- AlIn3P2As2 (No. 160), -1.5% uniaxial strain parallel to [1-100]: DFT (PBE) a 4.171 Å, lattice parameter c 41.41 Å, calculated density 4.612 g/cm^3, nearest-neighbor distance averaged over all atoms 2.538 Å, shortest In–neighbor distance in the first coordination shell 2.567 Å, first-shell In bond distance (max.) 2.683 Å
- HfNbSi2C4 (P3m1), +1.5% uniaxial strain along [0001], other dimensions held: DFT (PBEsol) density of states N(E) averaged over approximately E_F ± 0.4 eV 0.269 states/eV per atom, strain energy 2.219 meV per atom, uniaxial tensile stress (negative in compression) 4.497 GPa
- Ga2In2SeTe3 (No. 42), biaxial ε_∥ = +2.4%, (001) plane: DFT (PBEsol) mean atomic volume 28.3 A^3/atom
- Zr2P (No. 189): DFT (PBEsol) formation energy -1.14 eV per atom
- LiAgNi2O4 (P2/m): WC density of states N(E) averaged over approximately E_F ± 0.2 eV 0.382 states/eV per atom, spin polarization near the Fermi level 27.28 %, maximum local spin moment 1.225 μ_B
- TiSi (Cmmm), +4.5% biaxial strain in the (010) plane, other dimensions held: RPBE wavenumber of the lowest-lying optical phonon at the Brillouin zone centre (negative if imaginary) 103.8 1/cm
- Cs2LiScCl6 (R-3m): r2SCAN meta-GGA hole conductivity effective mass (directional harmonic mean) 1.762 m_e
- MoTiN (No. 109), biaxial ε_∥ = -1.6%, (001) plane: DFT-LDA density of states N(E) averaged over approximately E_F ± 0.2 eV 0.886 states/eV per atom
- SrBa2SeO6 (No. 148), using the Ba2SrTeO6 cell parameters: DFT (PBEsol) (remark: without LO-TO splitting) highest-frequency Γ mode without LO–TO splitting 648 1/cm
- NiFeB2 (No. 38), ε = +2.4% along [010], all other strain components zero: DFT (PBE) magnetic moment 0.29 μB/atom
- Zn4VN4 (P-43m), at 5 GPa: DFT (PBEsol) density of states N(E) averaged over approximately E_F ± 0.2 eV 0.357 states/eV per atom, spin polarization near the Fermi level 71.89 %, maximum local spin moment 0.851 μ_B
- Zn3CdSeTe3 (No. 156): DFT (PBEsol) formation energy -0.41 eV per atom